First-principles data

short-circuited Ir/o-Hf0.5Zr0.5O2/Ir heterostructure (polar Pca2_1 phase, all layers (111)-oriented), 6 cation planes thick, ordered alloy, fcc Ir strained to fit the film, abrupt single-domain model, polarization counted from cubic fluorite, with 1/2 O added and 1/2 H added for each outermost cation at its top interface, polarized toward the top interface, at the interface that the polarization points toward / r2SCAN+rVV10 (remark: not checked against measurements; the film reconstructed here) / areal density of O-H bonds 2.2 per nm² / shortest length of O-H bonds 1.00 Å / mean length of O-H bonds 1.00 Å